First-principles data

With PBE+D3(BJ), we obtain for BeCd4Zn3Te8 (Pm) ((100)-plane biaxial strain: -2%) a conduction-band effective mass of 0.12 m_e.

Calculations on an atomically thin sheet of WS2 with r²SCAN yield an E_vac − E_CBM of 4.0 eV.

With LDA, we obtain for Ba2GeTe3 (P-3m1) (remark: doubtful: it includes the strain energy of another functional's geometry) a formation energy of -1.1 eV atom⁻¹.

Calculations on In2PI (P3m1) (+1.6% (0001) biaxial strain, out-of-plane dimension fixed) with LDA yield a theoretical band gap of 0.0 eV.